First-principles data

PBE+D3(BJ) predicts that MoVS2Te2 in P-6m2 has a N(E) within ~0.4 eV of EF of 0.474 states/eV per atom, a spin polarization P close to the Fermi level of -19.77 % and a largest local spin magnetic moment μ_spin of 0.684 μ_B. WC predicts that Au4PbSiP4 in Amm2, no. 38 has a N(E) within ~0.4 eV of EF of 0.272 states/eV per atom.